In2Ca3O6 (I4/mmm, no. 139); HSE; calculated bandgap: 2.37 eV
Fe2USiC (Cmcm, no. 63); r²SCAN; rigidity modulus: 70 GPa; E: 181 GPa
CaLu7Nb8C16 (P-1); r²SCAN; cell volume per atom: 12.6 Å3/atom
orthorhombic TiLa2O5(210); HSE06, as a correction to r²SCAN; electron affinity χ calculated with HSE06: 1.48 eV; HSE06 ionisation potential (IP) for the lowest-energy facet: 6.68 eV
Pt2Ge(101) (I4/mmm, no. 139); r²SCAN; surface formation energy: 1.15 J m⁻²
Al8In3LaSb12 (P1, no. 1); HSEsol; cell volume per atom: 30.4 Å3/atom
Y2Cu7 (R-3m), (01-18) surface; r²SCAN; surface formation energy: 1.47 J m⁻²
OsPbO3(111) (Fd-3m, no. 227); r²SCAN+rVV10; surface formation energy: 1.23 J m⁻²
Al24MnY7O48 (P1, no. 1); r²SCAN; ρ: 4.09 g/cm3; formation energy ΔE_cp relative to the most competing phases: 58 meV per atom; crystal binding energy relative to isolated atoms: 6.55 eV/atom
WCrCa2O6 (P-1, no. 2); r²SCAN+U; magnetic moment: 0.00 μ_B/atom
CsCl-type RhHf; r²SCAN; degree of current spin polarization (negative when minority-spin dominated): 0.00 %; lowest intraband plasma frequency over all polarization directions: 7.14 eV; maximum plasma frequency over all directions: 7.14 eV; ρλ product: 6.2 10⁻¹⁶ Ω m²; best-axis resistivity scaling figure of merit ρ_0 × λ: 6.2 10⁻¹⁶ Ω m²; resistivity times electron mean free path along the axis where the product is largest: 6.2 10⁻¹⁶ Ω m²
scheelite WSrO4 (I4_1/a, no. 88); r²SCAN; clamped-ion permittivity ε_∞ computed with the r2SCAN functional: 3.34
MoW (Fd-3m, no. 227), F_i; MS2 (remark: sensitive to the k-mesh); binding energy E_b of one inserted F atom: -2.56 eV
Pd6Zn3In (P21/m); r²SCAN; calculated bandgap: 0.00 eV
Pt3Ni2 (P-1, no. 2); r²SCAN; site magnetic moment (max.): 1.05 Bohr magnetons; magnetization: 0.49 T; Fermi-level spin polarization magnitude: 58 %; energetic preference for ferromagnetism over the lowest-lying alternative ordering: 33 meV per magnetic atom
Sn2InBr5 (I4/mcm, no. 140); DD-r²SCANH with spin-orbit coupling; calculated bandgap: 3.41 eV